DFT results

Si2TiV2Zr (No. 99), lattice parameters set to ZrTiTa2Si2 values by hybrid DFT (HSE06) (remark: without LO-TO splitting) -> highest optical phonon frequency at Γ 351 cm-1